Simulation summary

FeCr2Te4 (Fd-3m) by DFT (r2SCAN) → DOS within ~0.4 eV of EF 0.455 states/eV per atom, DOS spin polarization near EF 68.36 %, maximum local spin moment 3.287 μ_B
defect chalcopyrite Ga₂ZnS₄ (I4̄, no. 82), +2% biaxial strain in (001), no Poisson relaxation by SCAN → directional harmonic mean hole mass ⟨1/mh*⟩⁻¹ 0.507 mₑ